Compound; Case; Method; Remark; log₁₀ of the upper-bound fraction of reactive collisions at 100 °C (infinite-pressure limit); log₁₀ of the upper-bound fraction of reactive collisions at 200 °C (infinite-pressure limit); log₁₀ of the upper-bound fraction of reactive collisions at 300 °C (infinite-pressure limit); log₁₀ of the upper-bound fraction of reactive collisions at 400 °C (infinite-pressure limit)
Ir(Me-amd)(CO)2 + CH3OH → Ir(CH3O)(CO)2 + HMe-amd (gas phase); HMe-amd: N,N'-dimethylacetamidine, Me-amd: N,N'-dimethylacetamidinate; collision-limit rate theory on ωB97M-V//ωB97X-D3(BJ); "this method missed its lab check on rates; no saddle was found, and the real rate may be far lower"; -16.8; -12.9; -10.3; -8.5
Ru(NH2)2Cl2 + NH3 → Ru(NH2)3Cl + HCl (gas-phase protonolysis); -; collision-limit rate theory on ωB97M-V//ωB97X-D3(BJ); "this method missed its lab check on rates; no saddle was found, and the real rate may be far lower; the pair may be trapped as a complex"; -6.9; -5.5; -4.7; -4.0
gas-phase ligand exchange between AlF3 and GeH4 to form AlHF2 and GeH3F; -; collision-limit rate theory on ωB97M-V//ωB97X-D3(BJ); "not checked against measurements; no saddle was found, and the real rate may be far lower"; -14.1; -10.8; -8.8; -7.3
gas-phase ligand exchange between TiHBr3 and AlH3 to form TiH2Br2 and AlH2Br; -; collision-limit rate theory on ωB97M-V//ωB97X-D3(BJ); "not checked against measurements; no saddle was found, and the real rate may be far lower; the pair may be trapped as a complex"; -2.7; -1.8; -1.3; -0.9
Ta(NH2)3F2 + NH3 → Ta(NH2)4F + HF (gas-phase protonolysis); -; collision-limit rate theory on ωB97M-V//ωB97X-D3(BJ); "this method missed its lab check on rates; no saddle was found, and the real rate may be far lower"; -15.8; -12.5; -10.3; -8.8
gas-phase ligand exchange between HfH3F and AlH3 to form HfH4 and AlH2F; -; collision-limit rate theory on ωB97M-V//ωB97X-D3(BJ); "not checked against measurements; no saddle was found, and the real rate may be far lower; the pair may be trapped as a complex"; -9.2; -7.3; -6.0; -5.2
the gas-phase ligand exchange Co(tmeda)Cl2 + SiH3N(CH3)2 → Co(N(CH3)2)(tmeda)Cl + SiH3Cl; tmeda: tetramethylethylenediamine; collision-limit rate theory on ωB97M-V//ωB97X-D3(BJ); "not checked against measurements; no saddle was found, and the real rate may be far lower"; -13.9; -11.2; -9.4; -8.1